DFT results

* V3Cr2Co (#123): DFT (r2SCAN) Js 0.062 T, spin polarisation at the Fermi level 74 %
* MgNi2Zn (#225): DFT (r2SCAN) Js 0.087 T, spin polarisation at the Fermi level 36 %
* CaMnCoSi2 (#119): DFT (r2SCAN) Js 0.36 T, spin polarisation at the Fermi level 7 %
* CrUI6 (#12): r2SCAN+U+rVV10 Js 0.22 T
* CsPdTc2O8 (C2/m): DFT (r2SCAN) Js 0.053 T
* Mg5Ni6Sn (Cmmm): DFT (r2SCAN) Js 0.11 T, spin polarisation at the Fermi level -31 %
* CsEuBr3 (Pnma): r2SCAN+rVV10 Js 0.42 T
* GaAmTeO6 (#163): DFT (r2SCAN) Js 0.60 T
* Zr4C2S (#166): DFT (r2SCAN) Js 0.028 T, spin polarisation at the Fermi level 74 %
* AmOCl (P4/nmm): DFT (r2SCAN) Js 1.28 T, spin polarisation at the Fermi level 100 %
* jarosite-type NaV3(SO4)2(OH)6: r2SCAN+U Js 0.27 T
* InCr4Se8 (#216): DFT (r2SCAN) Js 0.43 T, spin polarisation at the Fermi level 100 %